AlAs, substitutional chromium on the aluminum site, total magnetic moment 3 μB for q = 0 and 4 μB for q = -1
functional: HISS
remark: from an extrapolated curve; such barriers missed their lab check, and real ones can be far lower
height of the crossing point above the initial-state minimum in the configuration coordinate diagram, hole capture at q = -1: 0.73 eV